| compound | system | theory | remark | Hf 4f7/2 BE shift from the substrate signal [eV] | Hf 4f7/2 core-level shift excluding final-state screening, relative to the same line of the substrate [eV] | ΔBE_final(Hf 4f7/2) vs. substrate peak [eV] |
|---|---|---|---|---|---|---|
| amorphous HfO2 bearing 6.7 fluorine atoms per square nanometer | surface Hf atom (bonded to 3 O and 3 F, and to S of the adsorbate; 2.7 Å below the adsorbate-free surface's top heavy atom) beside intact adsorbed H2S, areal coverage of 0.84 per square nanometer | r2SCAN ΔSCF on r2SCAN+rVV10 geometries | its lab check passed, but had no case like this; one small patch, and a learned potential made the glass; the surface is metastable, as it has a lower form; less sure for a transition metal in a compound | 0.68 | 0.55 | 0.13 |